Calculated properties

Task: estimate the HSE06 on r²SCAN+rVV10 geometries result for polar orthorhombic (Pca21) HfO2 with Al on 6.25% of the cation sites and V on 6.25% of the cation sites (stress-free, one quasi-random Hf28Al2V2O64 cell, uniform polarization reversal with oxygen crossing the cation planes, through Pbcm) (remark: not checked against measurements).
Answer: activation barrier for ferroelectric switching 171.6 meV per formula unit

Task: estimate the r²SCAN result for an O atom (bonded to 1 In and 2 Ga; 3.89 Å from the defect) at an O vacancy with two H 3.9 and 4.1 Å away (charge 0; as two H on metals; the missing O was bonded to 3 Ga; the metals nearest to the vacant site are Ga at 2.1 Å, Ga at 2.1 Å, Ga at 2.8 Å, Ga at 2.9 Å and Ga at 2.9 Å) in amorphous indium gallium oxide with an atomic In:Ga ratio of 1:5 (remark: not checked against measurements; a learned potential made the glass; includes a lasting rearrangement of the glass; with the core hole its sign may differ).
Answer: initial-state O 1s core-level shift (CLS) from the mean O binding energy in the defect-free film 0.43 eV and initial-state O 1s core-level binding energy shift relative to the same atom in the defect-free structure 0.51 eV

Task: estimate the PBE0-D3(BJ)/SMD//B3LYP-D4 result for HF2⁻ attack on a TiF3-OTi(OH)3 cluster representing TiO2 with Ti–O bond rupture in aqueous medium (3 additional explicit water molecules, 1 M etchant, alternative to the lowest pathway found, incoming group binds to the metal first) (remark: this method missed its lab check; the metal has fewer neighbors than in many solids, so may react far more easily than its film; the metal may hold too few waters; ωB97M-V's barriers on metals are below measured ones; forms with a further bridge, which can be much lower, were left out).
Answer: overall free-energy barrier ΔG‡ (25 °C, largest climb from the reactants or any earlier minimum) 70.1 kJ/mol

Task: estimate the r²SCAN ΔSCF on r²SCAN+rVV10 geometries result for a C atom (in a molecule with no bond to the surface; bonded to 2 H, N and C; one of 2 alike) of intact adsorbed HNEt2 on SiO2 (amorphous, 4.1 surface OH per nm²) (adsorbed at a surface density of 0.69 × 10¹⁴ per cm²) (remark: its lab check passed, but had no case like this; one small patch, and a learned potential made the glass; the surface is metastable, as it has a lower form; at best metastable, as a reacted form is lower).
Answer: C 1s core-level binding energy (CLBE, from the surface's pre-adsorption vacuum level, aligned to one measured peak) 291.13 eV

Task: estimate the HSE06 on r²SCAN geometries result for an extra Ca atom in amorphous SiOCN with 11% H (charge 0, mean over cells' lowest sites) (remark: not checked against measurements; the glass is a bond-switching model).
Answer: solution energy relative to a free Ca atom -3.09 eV

Q: What does LAK on r²SCAN geometries give for GaSb (F-43m) with Sn on 3.12% of the Ga sites (5.5×10²⁰ cm⁻³) (periodic array of neutral dopants, at the undoped r2SCAN+rVV10 lattice, no spin-orbit coupling) (remark: not checked against measurements)?
A: The L-valley energy relative to the conduction band minimum in the undoped host is 0.126 eV, the doping-induced shift of the L valley relative to the conduction band edge is -0.011 eV, the E_Δ − E_CBM (undoped, valley at k = 0.81 k_X) is 0.455 eV and the energy shift upon doping of the conduction valley at 0.81 of the Γ–X distance, measured from the band edge is -0.007 eV.

Task: estimate the HSE result for the Re(In) defect in monoclinic ordered In0.125Al0.875N (space group Cm, no. 8) (ordered phase of the alloy).
Answer: d_NN(Re–N) at q = +1 1.89 Å, Re displacement from the ideal lattice site, charge state +1 0.25 Å, d_NN(Re–N) at q = 0 1.97 Å, Re displacement from the ideal lattice site, charge state 0 0.42 Å, d_NN(Re–N) at q = -1 2.07 Å and Re displacement from the ideal lattice site, charge state -1 0.16 Å

Task: estimate the HSE result for the V(N)–Sc(Al) complex in w-AlN (charge -1, spin 1, about Cs symmetry, nucleus: Sc with 3 N at 2.11 to 2.16 Å, part of the defect and with the most spin) (remark: not checked against measurements).
Answer: nuclear quadrupole coupling constant of ⁴⁵Sc 12.5 MHz and EFG asymmetry (V_xx − V_yy)/V_zz 0.63